| Crystal | Space group | Theory | Result |
|---|---|---|---|
| orthorhombic B4CoHf | Cmmm, no. 65 | r²SCAN | elastic constant (C44) 182 GPa; elastic constant (C55) 122 GPa; elastic constant (C66) 209 GPa |
| C8H5NO2 | P-1 | r2SCAN+rVV10 | elastic constant (C44) 10.2 GPa; elastic constant (C55) 10.2 GPa; elastic constant (C66) 4.8 GPa; elastic constant (C14) -2.4 GPa; elastic constant (C15) -1.2 GPa; elastic constant (C16) 1.3 GPa |
| triclinic IrNb9S20 | P-1, no. 2 | r2SCAN+rVV10 | elastic constant (C44) 43.0 GPa; elastic constant (C55) 41.9 GPa; elastic constant (C66) 30.5 GPa; elastic constant (C14) 8.7 GPa; elastic constant (C15) 3.6 GPa; elastic constant (C16) 5.3 GPa |
| NpAsSe | P21/m | r²SCAN | elastic constant (C44) 42.1 GPa; elastic constant (C55) 44.5 GPa; elastic constant (C66) 78.3 GPa; elastic constant (C15) 0.5 GPa; elastic constant (C25) -2.3 GPa; elastic constant (C35) -2.1 GPa |
| YbCl2 | Pbca | r²SCAN | elastic constant (C11) 67.2 GPa; elastic constant (C12) 19.5 GPa; elastic constant (C13) 24.7 GPa; elastic constant (C22) 51.6 GPa; elastic constant (C23) 29.6 GPa; elastic constant (C33) 77.6 GPa |
| monoclinic Cu2GaSSe2 | Cc, no. 9 | r²SCAN | elastic constant (C11) 121 GPa; elastic constant (C12) 57.7 GPa; elastic constant (C13) 51.9 GPa; elastic constant (C22) 125 GPa; elastic constant (C23) 48.4 GPa; elastic constant (C33) 126 GPa |
| cubic S4TaTl3 | I-43m, no. 217 | r2SCAN+rVV10 | elastic constant (C11) 58.3 GPa; elastic constant (C12) 12.4 GPa; elastic constant (C44) 2.2 GPa |
| monoclinic AgCa2Ga6 | C2/m, no. 12 | r²SCAN | elastic constant (C11) 97.1 GPa; elastic constant (C12) 29.6 GPa; elastic constant (C13) 46.6 GPa; elastic constant (C22) 101 GPa; elastic constant (C23) 50.8 GPa; elastic constant (C33) 96.6 GPa |
| vysotskite (PdS) | P42/m, no. 84 | r²SCAN | elastic constant (C16) -14.9 GPa |
| monoclinic PdRhZn4 | C2/m, no. 12 | r²SCAN | elastic constant (C11) 210 GPa; elastic constant (C12) 145 GPa; elastic constant (C13) 102 GPa; elastic constant (C22) 166 GPa; elastic constant (C23) 123 GPa; elastic constant (C33) 210 GPa |
| monoclinic RuSn3Y3 | C2/m, no. 12 | r²SCAN | elastic constant (C46) 2.9 GPa |
| hexagonal NiSc6Sn2 | P-62m, no. 189 | r²SCAN | elastic constant (C11) 136 GPa; elastic constant (C12) 43.6 GPa; elastic constant (C13) 59.7 GPa; elastic constant (C33) 96.2 GPa; elastic constant (C44) 55.8 GPa |